DFT results

According to DFT (r2SCAN), Ag1 Ir2 Y3 (P4/mmm) has a calculated energy gap including spin-orbit interaction of 0.00 eV.

According to DFT (r2SCAN), Au1 Ba1 Sn2 (Cmcm) has a calculated energy gap including spin-orbit interaction of 0.00 eV.

According to hybrid DFT (HSE06), Nb1 Ni2 Se2 Te1 (P2_1/m) has a calculated energy gap including spin-orbit interaction of 0.00 eV.

According to DFT (r2SCAN), Ba8 Bi1 Si6 (Pbcn) has a calculated energy gap including spin-orbit interaction of 0.00 eV.

At the hybrid DFT (HSE06) level, Ir2 La1 Sb1 Sn1 (P4/nmm) shows a calculated energy gap including spin-orbit interaction of 0.00 eV.

According to r2SCAN+rVV10, Hg2Tl2Se (R-3m) has a calculated energy gap including spin-orbit interaction of 0.00 eV.

At the r2SCAN+rVV10 level, Ag3 Au2 Br8 (P-1) shows a calculated energy gap including spin-orbit interaction of 0.00 eV.

At the hybrid DFT (HSE06) level, Ba1 Ge2 In1 S6 (C2/c) shows a calculated energy gap including spin-orbit interaction of 0.00 eV.

According to DFT (r2SCAN), Co3 Ir1 (Pm-3m) has a calculated energy gap including spin-orbit interaction of 0.00 eV.

According to DFT (r2SCAN), Nb1 Ta2 W1 (P4/mmm) has a calculated energy gap including spin-orbit interaction of 0.00 eV.

At the DFT (r2SCAN) level, Cu2 Pd1 Te4 (Imma) shows a calculated energy gap including spin-orbit interaction of 0.00 eV.

According to DFT (r2SCAN), Li4 Pd1 Sn1 (Cmcm) has a calculated energy gap including spin-orbit interaction of 0.00 eV.